Computed values

| Compound | Space group | Case | Method | Average isomer shift relative to InSb [mm/s] |
|---|---|---|---|---|
| S1 Sb2 | P-3m1, trigonal | 121Sb Mössbauer resonance | r2SCAN+rVV10 | -4.41 |